Computed values

- NdNiO<sub>2</sub>(112) surface (P4/mmm, No. 123): r²SCAN E<sub>surf</sub> 1.24 J/m^2